{"formula": "Hf2CN", "sg": "I41/amd", "case": "(001) surface, 9.1 Å film", "xc": "HSE06 hybrid DFT", "calculated electronic band gap [eV]": 0.00}
{"formula": "Pt₅AlSn", "sg": "P4/mmm", "xc": "WC", "D(E) averaged from about 0.4 eV below to about 0.4 eV above EF [states/eV per atom]": 0.522}
{"formula": "(101̄0)-oriented V₂W surface", "sg": "P6₃/mmc", "case": "12.7 Å thick film", "xc": "r2SCAN meta-GGA", "average nearest-neighbor distance [Å]": 2.504, "slab thickness d between the centres of the outermost atoms [Å]": 11.58, "shortest interatomic distance [Å]": 2.111}
{"formula": "HfRhSi", "sg": "Pnma", "xc": "r2SCAN meta-GGA", "Debye temperature (elastic) [K]": 417.3}